DFT results

Compound	Method	Remark	Result
Pm-3m VRh3(111) with a Pm-3m ScPd3(111) overlayer	r2SCAN+rVV10	-	separation work 4.57 J/m2; shortest nearest-neighbour distance across the interface 2.72 angstrom; work function difference (ScPd3 minus VRh3) -0.51 eV
AgMg(110)/YB-terminated aluminium diboride-structured YB2(11−21) stack	r2SCAN+rVV10	-	ideal work of separation (W_sep) 2.12 J/m2; work of adhesion (limited to the metal's work of cohesion) 2.12 J/m2; Young–Dupré contact angle 19 deg; equilibrium interface separation deq 1.67 angstrom
P-3m1 TiS2(0001) with a P42/mnm Ti2N(110) overlayer	r2SCAN+rVV10	this method failed a lab check: work of separation	separation work 3.47 J/m2
Cu(001)/tugarinovite-structured MoO2(100) stack	r2SCAN+rVV10	-	ideal work of separation (W_sep) 1.60 J/m2; work of adhesion (limited to the metal's work of cohesion) 1.60 J/m2; Young–Dupré contact angle 102 deg; equilibrium interface separation deq 1.71 angstrom